Simulation summary

When interstitial As in Sc3C4 (P4/mnc) is calculated with r2SCAN meta-GGA, the change of the cell's net moment with one As atom added is 0.00 μB.